First-principles data

At the DFT (r2SCAN) level, an O atom (bonded to 2 In, 1 Ga and 1 Zn; to 1 In, 1 Ga and 1 Zn without the defect; 2.88 Å from the defect) at interstitial H (charge -1; as H on metal; nearest metals In at 1.7 Å, Ga at 2.7 Å, Zn at 3.0 Å, Zn at 3.3 Å and Ga at 3.5 Å) in a-InGaZnO<sub>4</sub> (low density, 5.24 g/cc) (remark: not checked against measurements; a learned potential made the glass; usually not the lowest form at this charge; without the cell's charged background, about 0.2 eV higher per unit of positive charge; with the core hole its sign may differ) shows an O 1s BE shift (initial state only) vs. mean O BE of the defect-free film of 0.35 eV and an initial-state chemical shift of the O 1s XPS binding energy from the same atom's defect-free value of 0.20 eV.

At the transition-state theory on r²SCAN+rVV10 level, the reaction PhSH → S* + C6H5* + H* (in which further bonds part too; PhSH = benzenethiol) on clean W(110) (1.13 nm² cell, gas at 10 Pa) (remark: this method missed its lab check on sticking probabilities; a lower path may exist; other bonds change too; with estimated vibrations) shows a log10 of the net turnover frequency in s⁻¹ at 150 °C, neglecting competing reactions of 4.4, a log10 of the net turnover frequency in s⁻¹ at 250 °C, neglecting competing reactions of 4.3, a log10 of the net turnover frequency in s⁻¹ at 350 °C, neglecting competing reactions of 4.3 and a log10 of the net turnover frequency in s⁻¹ at 450 °C, neglecting competing reactions of 4.3.

At the DFT (PBEsol) level, orthorhombic Pca2₁ HfO<sub>2</sub> ((101) film at +1% biaxial strain, single domain, axis 1 the long one and 3 along the polarization as counted from fluorite) (remark: not checked against measurements) shows a second-order elastic constant C44 of 88 GPa, a second-order elastic constant C55 of 86 GPa and a second-order elastic constant C66 of 127 GPa.

At the ωB97M-V//ωB97X-D3(BJ) level, dissociative ionization of gaseous Pt(CO)<sub>3</sub>(NH<sub>3</sub>) by electron impact to give Pt(CO)<sub>3</sub> + NH<sub>3</sub>⁺ + 2 e⁻ (remark: not checked against measurements) shows a 0 K thermochemical limit for the reaction of 10.32 eV.

At the ωB97M-V//ωB97X-D3(BJ) level, gaseous IrO2Br (name: bromodioxoiridium) (remark: not checked against measurements) shows an IE_v of 10.43 eV, an adiabatic ionisation energy of 10.27 eV and an electron affinity (adiabatic) of 2.74 eV.

According to PBE0-D3(BJ)/SMD//B3LYP-D4 with no outer waters, the aqueous conversion of [VO2Cl(H2O)3] (distorted octahedral, singlet) to [VOCl(OH)2] (tetrahedral, singlet) (balanced by liquid water) (remark: not checked against measurements) has a Gibbs energy change under standard-state conditions at 25 °C of -34.4 kJ/mol.

According to HSE06 on r²SCAN+rVV10 geometries, calcium-doped Hf<sub>0.5</sub>Zr<sub>0.5</sub>O<sub>2</sub>, monoclinic P21/c polymorph, 3.12% cation-site substitution, 1.56% of O sites vacant as compensation (clamped to the polar phase's (001) plane at +2% biaxial strain, in its own lowest orientation, one quasi-random Zr16Hf15CaO63 cell) (remark: not checked against measurements) has a calculated E<sub>gap</sub> (counting any defect levels) of 5.33 eV.

According to ωB97M-V without VV10//ωB97X-D3(BJ), gaseous CrCp (name: (cyclopentadienyl)chromium) has a dipole moment of 3.14 D.

At the transition-state theory on ωB97M-V//r²SCAN+rVV10 level, H2O adsorbed on a full inhibitor layer of acetic acid (bound by AcOH + OH* → C2H3O2* + H2O; 3.4 per nm²) on a-SiO<sub>2</sub> (4.1 OH/nm²) (1.45 nm² cell, gas at 10 Pa) (remark: r2SCAN+rVV10 missed its lab check on layers' densities and losses; one patch of a glass that a learned potential made; the slab has a lower form) shows a lg θ<sub>eq</sub> for molecular adsorption at 250 °C, with no reactions considered of -7.2.

According to harmonic transition-state theory on r²SCAN+rVV10//rev-vdW-DF2, the fragmentation of adsorbed SiCl<sub>3</sub>N(CH<sub>3</sub>)<sub>2</sub> into N(CH<sub>3</sub>)<sub>2</sub> and SiCl<sub>3</sub> adspecies on Si-terminated t-WSi<sub>2</sub>(112) (remark: the same calculation in rev-vdW-DF2 missed its lab check on barriers; only an estimate, as no saddle converged) has a 200 °C forward rate constant, log10(k/s⁻¹) of -1.6, a 300 °C forward rate constant, log10(k/s⁻¹) of 1.0, a 400 °C forward rate constant, log10(k/s⁻¹) of 2.8, a log₁₀(k_−1/s⁻¹), reverse step, per site with θ = 1 for each reacting adsorbate, T = 300 °C of -9.1 and a log10 of the fraction of gas-phase collisions with the surface that lead to reaction at 300 °C of -8.7.

According to hybrid DFT (HSE06), interstitial Hf in diamond cubic Si (Fd-3m) (net spin 3 μB at charge +1 and 2 μB at charge 0) (remark: the spin is unsure) has a mass-weighted displacement ΔQ between charge states +1 and 0 of 0.80 amu^½ Å and a maximum atomic displacement between charge states +1 and 0 of 0.04 Å.

At the DD-r²SCAN level, a substitutional F impurity at the C site paired with a missing C atom in 4H-SiC (in its lowest form at each charge) (remark: not checked against measurements) shows a (-/0) charge transition level above the VBM of 2.43 eV, a pressure derivative of the (0/-1) level position above the valence-band maximum of -1 meV/GPa and a pressure coefficient of E<sub>C</sub> − ε(0/-1) of 4 meV/GPa.

According to r²SCAN+rVV10, Ga<sub>0.75</sub>Sc<sub>0.25</sub>N (wurtzite), Al content 8.33% of cation sites (stress-free, one quasi-random Ga32Sc12Al4N48 cell) (remark: not checked against measurements) has an electromechanical coupling factor kt² of 8.0 %.

According to HSE06-D3(BJ)//r²SCAN+rVV10, the etch step *ZrF4 + *O + HF(g) + H2O(g) → *ZrF4-F + *O-H + H2O(g) (HF splitting its H-F bond over ZrF4 and O, with H2O as the proton's relay) on fluorinated monoclinic ZrO2(-111), with 18.0 F per nm² (at a site with one Zr that starts bonded to O at 1.97, O at 1.99, O at 2.24, F at 2.02, F at 2.07, F at 2.16 and F at 2.36 Å, 1.33 nm² cell) (remark: the surface is metastable, as it has a lower form) has a calculated energy gap E<sub>g</sub> of the thin slab with its surface states prior to the reaction of 5.85 eV, a highest occupied level of the slab relative to the vacuum level before reaction of -10.49 eV, a slab LUMO energy vs. vacuum before the reaction step of -4.64 eV, a calculated E<sub>LUMO</sub> − E<sub>HOMO</sub> of the reacted thin slab (surface states counted, any gas product removed) of 5.77 eV, an E<sub>HOMO</sub> of the reacted slab (E<sub>vac</sub> = 0, any gas product removed) of -10.61 eV and a lowest unoccupied energy level of the slab relative to vacuum after the reaction step and removal of any gaseous product of -4.84 eV.

At the HSE06-D3(BJ)//r²SCAN+rVV10 level, the ligand transfer F* + BCl3 → Cl* + BFCl2, which hands Cl to a top In atom (originally bonded to 6 F) on InF<sub>3</sub>(01-12) slab (1.17 nm² cell) (remark: not checked against measurements) shows an adsorption energy of the unreacted molecule (negative = exothermic) of -1.17 eV, an E<sub>rxn</sub>, isolated reactants to isolated products of -0.98 eV, a reaction energy from the separated reactants to the adsorbed products, before desorption of -1.27 eV and a desorption energy (E<sub>des</sub>) of the gas-phase product of 0.28 eV.

At the rev-vdW-DF2 level, additional Cl adatom on Ru(0001) already carrying 6.9 Cl atoms/nm² (1.02 nm² cell) shows a d<sub>min</sub>(Cl–Ru), adsorbate Cl to surface Ru of 2.38 Å.